Computed values

Task: estimate the PBEsol result for MnFe4 (space group I4/mmm, tetragonal).
Answer: cell volume per atom 11 Å3/atom

Q: What does PBE+U give for Ta2Co2Li2O9 (space group P-3c1, trigonal)?
A: The magnetic moment per atom is 0.0 μB per atom.

As measured, unstrained ZrO2 (tetragonal, P42/nmc) has a static permittivity of 26 (ceramic, 298 K, at 100 kHz).
Q: What does PBE give for ZrO2 (space group P42/nmc) (-3% biaxial strain in the (001) plane)?
A: The low-frequency dielectric constant is 41.

Q: What does PBE give for TiPtN2 (space group R-3m, rhombohedral)?
A: The density of electronic states g(E) within roughly 0.2 eV on either side of the Fermi level is 0.628 states/eV per atom and the ⟨v_F⟩ is 3.809 10⁵ m/s.

Q: What does PBEsol give for cubic AlAs (uniaxial ε_[111] = +1.5%, ε_⊥ = 0)?
A: The harmonic mean of the directional hole effective masses is 0.226 m_e, the energy difference ΔE with respect to the unstrained lattice is 2.164 meV per atom and the σ_uniaxial (tensile > 0) is 2.061 GPa.

Q: What does PET-MAD-S 1.6 (machine-learned potential) give for PbCd2P2 (space group P-4m2, tetragonal) (remark: without LO-TO splitting)?
A: The highest optical phonon frequency at Γ is 221 cm⁻¹.

Q: What does HSEsol give for Cu2H2OS (space group Pm) (+1.6% biaxial strain in the (001) plane)?
A: The computed minimum vertical band gap is 1.303 eV.

Task: estimate the r2SCAN result for NbZrN2 (space group Imma, orthorhombic).
Answer: cell volume per atom 11 Å3/atom